First-principles data

Q: What does LAK on r2SCAN geometries give for a Ga atom (bonded to 4 O; 3.52 Å from the defect) at an O vacancy holding one H (charge +1; as H on metal; the missing O was bonded to 3 In and 1 Zn; nearest metals Zn at 1.9 Å, In at 2.0 Å, In at 2.4 Å, In at 2.4 Å and Ga at 3.5 Å) in amorphous form of InGaZnO$_{4}$ (remark: such values missed their lab check; a learned potential made the glass)?
A: The ⁷¹Ga NMR quadrupolar coupling parameter C_Q is -9.7 MHz.